compound	space group	system	method	remark	result
orthorhombic PbSn2Te3	Immm, No. 71	(010) surface, 9.5 Å slab	HISS+SOC	-	theoretical band gap 0.26 eV
CdCN2	R-3m	-	LDA	-	theoretical widest gap near the Fermi level 2.153 eV; theoretical gap between filled and empty levels 2.153 eV
rhombohedral bismuth(III) selenide	R-3c, No. 167	(0001) surface, 13.0 Å slab	MS-PBEl	-	ionization potential 4.76 eV
monoclinic V5Mo	C2/m, No. 12	(110) surface, 11.0 Å slab	optB88-vdW	-	density of states within about 0.2 eV of the Fermi level 1.484 states/eV per atom
K3Ba6BiSb2O3	C2/m	-	SevenNet-l3i5 (machine-learned potential)	-	shear modulus (Hill average) 16.26 GPa; Young's modulus (Hill average) 42.45 GPa; highest zone-centre vibration of the computed cell 248.2 cm⁻¹; energy of mixing from KBa2BiO and KBa2SbO in the P4/mmm structure 0.197 meV/atom; Poisson's ratio (Hill average) 0.305; longitudinal speed of sound in a polycrystal 3.401 km/s
trigonal Y3As2Bi	P-3m1, No. 164	neutral Bi monovacancy, relative to the pure elements, supercell of 24 atoms	PBEsol	-	formation energy 2.31 eV
tetragonal La2AgAl7	P4mm, No. 99	neutral La monovacancy (next to 16 Al), relative to the pure elements, supercell of 40 atoms	PET-OMAD-S (machine-learned potential)	-	formation energy 2.92 eV
trigonal AuSnBi	P3m1, No. 156	Sb incorporated on the Sn sublattice, 1 of 9 replaced	PBEsol	-	density of states within about 0.4 eV of the Fermi level 0.514 states/eV per atom
monoclinic Ti3Sn2N5	C2/m, No. 12	(100) surface, 5.0 Å slab	r2SCAN	-	density of states within about 0.2 eV of the Fermi level 0.195 states/eV per atom
tetragonal MnAu9Ag2	P4/mmm, No. 123	-	PBEsol	not the ground state	density of states within about 0.4 eV of the Fermi level 0.357 states/eV per atom; spin polarisation near the Fermi level -19.94 %; largest spin moment on one atom 4.166 μB
In3AsS2	Immm	-	PET-MAD-S 1.6 (machine-learned potential)	without LO-TO splitting	highest zone-center phonon 202 cm-1
monoclinic pentatungsten trisilicide	C2/c, No. 15	-	AM05	-	density of states within about 0.4 eV of the Fermi level 0.597 states/eV per atom
Na2TeO3	P21/c	Se substituting for O (site 3 of 3), 1 in 24	AM05	-	theoretical widest gap near the Fermi level 3.121 eV; theoretical gap between filled and empty levels 3.121 eV
monoclinic La2TaNbO8	C2, No. 5	N incorporated on the O sublattice (site 1 of 4), 1 of 16 replaced	SCAN	-	net spin moment of the cell 1 μB; largest spin moment on one atom 0.534 μB
TaRu3B	Pm-3m	neutral Ta interstitial, 40-atom cell, from the pure elements	SG4	doubtful: it includes the strain energy of another functional's geometry	formation energy 4.78 eV
monoclinic Y2HoCs3Se6	C2/m, No. 12	-	PBEsol	-	density 5.387 g/cm³; mean distance to the nearest neighbour 3.030 Å; lattice constant a 7.254 Å; lattice constant b 12.56 Å; lattice constant c 8.568 Å; β of the conventional cell 106.4 °
CsK2Br3	Immm	-	HSE06	doubtful	hole mass (harmonic mean over directions) 1.526 m_e
tetragonal lanthanum antimonide	P4/mmm, No. 123	-	optB86b-vdW	doubtful	density of states within about 0.2 eV of the Fermi level 0.472 states/eV per atom; mean Fermi velocity 3.763 10⁵ m/s
monoclinic Hf2ZrTiSe8	C2/m, No. 12	two-dimensional (2D) nanosheet, 1L	rev-vdW-DF2	-	electron affinity 5.48 eV
tetragonal WIr5Al4	P4/mmm, No. 123	(110) surface, 4.1 Å slab	PBEsol	-	work function 5.02 eV
epsilon-Fe5Al8	-	-	GAM	doubtful: it includes the strain energy of another functional's geometry	formation energy -0.20 eV/atom
hexagonal Mg3In	P6_3/mmc, No. 194	-	PBEsol	-	volume 21.9 Å³/atom
tetragonal NaLi2CrO4	I-42m, No. 121	(100) surface, 10.0 Å slab	r2SCAN	-	electron affinity 4.47 eV
tetragonal Sc5Se4	I4/m, No. 87	-	LDA	-	density of states within about 0.4 eV of the Fermi level 0.847 states/eV per atom
KSnF3	R-3	(10-11) surface, 10.7 Å film	HSE06	-	theoretical band gap 4.76 eV
ScCuSnS3	Cmc21	(110) surface, 3.6 Å film	HSE12	-	ionization potential 5.77 eV
rhombohedral Sc3MoO6	R-3, No. 148	-	r²SCAN+D3(BJ)-ATM	-	largest spin moment on one atom 1.883 μB
monoclinic Mg2HgZnSeS3	Cm, No. 8	-	PBEsol	-	electron effective mass 0.17 m_e
Pt3TeSe5	-	Sb incorporated on the Te sublattice in a sheet, 1 of 4 replaced	vdW-DF3-opt2	doubtful: it includes the strain energy of another functional's geometry	substitution energy 0.71 eV
rhombohedral Cd2SSe	R3m, No. 160	neutral Cd monovacancy (site 2 of 8), cell size N_atoms = 48	PBEsol	doubtful	net spin moment of the cell 0.181 μB; largest spin moment on one atom 0.030 μB
Fe2CoNi4	R3m	Al substituting for Ni (site 3 of 4), 6.25% Al	PBEsol	-	density of states within about 0.4 eV of the Fermi level 1.191 states/eV per atom; spin polarisation near the Fermi level -38.93 %; net spin moment of the cell 33.83 μB; largest spin moment on one atom 2.420 μB
hexagonal Hf6ZnSn2	P-62m, No. 189	-	PBEsol	-	density of states within about 0.2 eV of the Fermi level 0.792 states/eV per atom; shear modulus (Hill average) 65.45 GPa; Young's modulus (Hill average) 167.1 GPa; elastic constant C11 216.8 GPa; elastic constant C12 81.56 GPa; elastic constant C13 94.49 GPa